DFT results

## RbAg2NbS4 in C2
r2SCAN+rVV10 results
calculated band gap: 1.45 eV

## MgNi3GeSe2 in R-3m
r2SCAN results
energy of formation: -0.41 eV/atom

## PaOF2 in P63/mmc
r2SCAN results
remark: the magnetic order is undecided
largest atomic moment: 0.80 μB
magnetisation: 0.00 T
lead of parallel spins over the best other order: 0.0 meV per magnetic atom

## double perovskite Ca2LuNbO6
PBE results
net moment: 0.00 μB/atom